Simulation summary

Task: estimate the r2SCAN-D4//ωB97X-D3(BJ) result for Cl⁺ fragment ion production via e⁻ + ZrH3Cl → ZrH3 + Cl⁺ + 2e⁻ in the gas phase (remark: not checked against measurements).
Answer: 0 K thermochemical limit for the reaction 18.33 eV

Task: estimate the PBE0-D3(BJ)//ωB97X-D3(BJ) result for dissociative electron attachment to gas-phase PtF5 yielding PtF4⁻ + F (remark: not checked against measurements).
Answer: 0 K thermochemical limit for the reaction -3.79 eV

Task: estimate the r2SCAN result for an O atom (bonded to 4 In at 2.08 to 2.27 Å) in non-crystalline In-Zn oxide of metal composition In:Zn = 5:1 (defect-free, quenched sample 1) (remark: such values missed their lab check; a learned potential made the glass).
Answer: nuclear quadrupole coupling constant C_Q of ¹⁷O 2.73 MHz and asymmetry parameter η of the electric field gradient tensor 0.58

Q: What does r2SCAN+rVV10 give for C on the N site at the 180° domain boundary on the (21-30) plane in wurtzite AlN (an IDB* with a kink every 2½ cells, whose step moves those kinks, at +2% biaxial strain across the polar axis, charge -1, one defect per 82 Å² of wall)?
A: The shortest bond length of C at its most favorable position at the domain wall is 1.90 Å, the C Bader charge at the energetically favoured wall site is -3.10 e, the distance from C to its nearest bonded neighbor in the preferred domain is 1.91 Å and the Bader charge on C in the energetically favored domain is -3.09 e.

Q: What does r2SCAN give for Sb replacing Si at the (114)[1-10] STGB in C11b MoSi2 (substituting for Si 3.5 Å from the boundary plane, one solute atom per 0.81 nm²) (remark: not checked against measurements)?
A: The ΔE_seg from a substitutional site in bulk MoSi2 (negative = attractive) is -0.11 eV.

Task: estimate the PBEsol on rescaled r2SCAN geometries result for a freestanding nanowire (growth direction [100], diameter 1.35 nm) of copper dialuminide (CuAl2) [I4/mcm] (60 atoms per repeat, as Al40Cu20) (remark: partly reconstructed from the ideal cut).
Answer: N(E_F) 0.465 states/(eV atom)

Q: What does r2SCAN+rVV10 give for the reaction SiH4(g) + Cl* → H* + SiH3Cl(g) (exchange with a surface group; the two bonds swap partners) at a surface Ge atom on chlorine-terminated Ge(110) surface (1.36 nm² cell) (remark: includes the strain of a crowded layer)?
A: The TS distance between the H and Ge atoms that become bonded is 1.73 Å, the TS distance between the Si and Cl atoms that become bonded is 2.38 Å, the d(H–Si) at the TS (bond cleaved) is 1.76 Å, the d(Ge–Cl) at the TS (bond cleaved) is 2.38 Å and the lower bound on the imaginary frequency of the transition state is 346 1/cm.

Task: estimate the rev-vdW-DF2 result for As in place of one Mo atom in the top plane of the Mo(110) surface (remark: this method missed its lab check on pure metals).
Answer: reaction energy of As-for-Mo substitution by AsH3 gas, with 3/2 H2(g) and solid Mo as by-products -2.58 eV and solute segregation energy (zero at the corresponding site 4.4 Å deep, negative where this site is more stable) -2.12 eV